Ti2CN (No. 141), Co on the N site (CoN), ordered alloy by optB86b-vdW on r²SCAN geometries (remark: not checked against measurements) → defect formation energy of dissolved Co, chemical potentials set by bulk Co and N2 6.10 eV
gaseous AuBr2, name: gold dibromide by binary-encounter-Bethe (BEB) theory on Hartree-Fock orbitals with an ωB97M-V threshold (remark: not checked against measurements; Hartree-Fock's electronic state may differ from DFT's) → peak electron-impact total ionization cross section (TICS) 12.3 Å², electron energy at the peak of the ionisation cross section 69 eV